Simulation summary

Si (silicon), Si self-interstitial, charge +1, spin 1/2, about C3v symmetry, nucleus: Si with 5 Si at 2.35 to 2.47 Å, 2.41 Å from the atom with the most spin, mean of 3 alike; r2SCAN on HSE06 geometries (remark: this charge is never the stable one); ∫(ρ↑ − ρ↓) dV over the atom's Voronoi cell: 0.043 electrons